Calculated properties

HSE06 run on Nb₃Sc₆LiNa₂N₁₂ (Fmm2, No. 42) finished: average distance from Na to its 6 nearest neighbors = 2.340 Å